Simulation summary

The (11-20) surface of Li4AuCuSb2 [R3m] (11.3 Å film) was studied in GGA-PBEsol, where its surface formation energy equals 0.56 J m⁻².
The (100) surface of Sc3Ga2N5 [C2/m] (18.0 Å film) was studied in GGA-PBEsol, where its surface formation energy equals 2.71 J m⁻².